Computed values

| formula | method | shortest distance across the interface [Å] | dipole-induced potential shift at the interface [eV] |
|---|---|---|---|
| cubic TaC(100) grown on orthorhombic Rb₂S₃(110) | r2SCAN+rVV10 | 2.65 | 1.23 |